Calculated properties

formula  space group  theory  volume [Å³/atom]
HfNi3Si2  C2/m  r²SCAN  13
Ta4NbGe3  I4/mcm  r²SCAN  17
Rh$_2$GaGe$_2$  P$\bar{3}$m1  r²SCAN  16
ordered VSe$_{0.9375}$S$_{0.0625}$  Fmm2  r²SCAN  18